r2SCAN+rVV10 predicts that a loss peak (mostly the O-H stretch of weakly hydrogen-bonded OH bonded to Si) in the infrared difference spectrum (after less before, reacting groups only, field normal to the surface, 20 cm-1 line width) of the step O-H* + SiMe2(NMe2)2 → O-SiMe(NMe2)2* + CH4 on α-cristobalite SiO2(101) surface with 4.9 single silanol groups per nm² (cell area 1.6 nm²) (remark: such values missed their lab check in r2SCAN+rVV10; the product may have lower forms) has a wave number (harmonic) of 3697 cm^-1. PBEsol at r2SCAN's lattice gives the Li_i-O_i associate in elemental silicon (charge +1, Cs symmetry, local vibrational mode: the highest of 4) a harmonic frequency calculated in the 64-atom host supercell with one k-point of 1016 cm^-1.